Simulation summary

RPBE-D3//r2SCAN+rVV10 run on adsorbed NO on alpha-quartz SiO₂(0001), 9.7 geminal SiOH/nm², molecular adsorption, coverage 0.70 nm⁻² (remark: the same calculation in r2SCAN+rVV10 missed its lab check) finished: adsorption energy (negative if bound) = -0.13 eV